Simulation summary

A sheet of Mo2ReSe6 [Cm] (2 layers) was studied in r2SCAN+SOC, where its density of states within about 0.2 eV of the Fermi level equals 0.454 states/eV per atom.
Within DFT (r2SCAN), neutral Pd on the Si site in Pd8Si2S [P-1] (simulation box of 33 atoms) is found to have a density of states within about 0.4 eV of the Fermi level of 0.460 states/eV per atom.
NiAgCu12Ge2 [Imm2] was studied in SevenNet-l3i5 (machine-learned potential), where its bulk modulus equals 145 GPa.
IrNi3 [P4/mmm] was studied in DFT (r2SCAN), where its volume equals 11.7 Å³/atom.
Within rMS-RPBEl, TaMo3S7Te [P3m1] is found to have a density of states within about 0.4 eV of the Fermi level of 0.241 states/eV per atom.
A neutral Pt-on-S antisite in a sheet of PtS2 (36-atom cell) was studied in hybrid DFT (HSE06) (remark: doubtful), where its ionization energy equals 6.70 eV.
The (010) surface of SrAuP [Cmc21] (11.5 Å film) was studied in HSE12s, where its theoretical smallest direct gap equals 0.476 eV.
Within DFT (PBEsol), LN-type zinc tin trioxide is found to have a formation energy of -1.62 eV/atom.
Within rVV10, a Co dopant on an Al site in Cu3AlTe4 [P-43m] (1 out of 4) is found to have a density of states within about 0.4 eV of the Fermi level of 0.500 states/eV per atom.
A neutral Pt vacancy (site 3 of 5) in TaFePt14 [P4/mmm] (32-atom cell, chemical potentials of the pure elements) was studied in r2SCAN+rVV10 (remark: doubtful: it includes the strain energy of another functional's geometry), where its formation energy equals 2.12 eV.
The (100) surface of Sr3As2 [Immm] (9.1 Å film) was studied in CHGNet 0.3.0 (machine-learned potential), where its surface energy equals 0.57 J/m2.
Within hybrid DFT (HSE06), a neutral O vacancy (next to 3 Cd, 1 Mg and 2 Zn) in MgCd2ZnO4 [C2/m] (simulation box of 32 atoms) is found to have a theoretical widest gap near the Fermi level of 1.667 eV and a theoretical gap between filled and empty levels of 1.667 eV.